First-principles data

Task: estimate the DFT (r2SCAN) result for PdCaTe in #194 (remark: has imaginary modes; without LO-TO splitting).
Answer: maximum zone-center phonon frequency (no LO-TO splitting) 225 1/cm

Task: estimate the DFT (r2SCAN) result for Sr₃Ga₃Ge₂TaO₁₄ in #150 (at 300 K).
Answer: lattice thermal conductivity along the a axis 1.4 W/(m K), b-axis lattice thermal conductivity 1.4 W/(m K) and c-axis phonon thermal conductivity kph 2.2 W/(m K)

Q: What does r2SCAN and r2SCAN+rVV10 give for InTe in #160 (remark: signs depend on the cell's orientation)?
A: The EO coefficient r22 is -3.54 pm/V, the EO coefficient r33 is 0.48 pm/V, the EO coefficient r51 is 0.47 pm/V and the EO coefficient r13 is 0.35 pm/V.

Q: What does r2SCAN+SOC give for ZrCu₂TeS₂ in #12 (remark: The undoped crystal's own electrons and holes change the coefficient by 10 μV/K or more up to 10¹⁹ per cm³ at 600 K and up to 10¹⁹ at 900 K, and the second set's often at heavier doping and lower temperature too. Those values hang on the gap, and on giving electrons and holes the same relaxation time. r2SCAN usually makes a gap too narrow. HSE06 gives these bands a gap of 0.65 eV)?
A: The thermopower S (undoped, T = 300 K) is 240 μV K⁻¹, the thermopower S (undoped, T = 600 K) is 148 μV K⁻¹ and the thermopower S (undoped, T = 900 K) is 116 μV K⁻¹.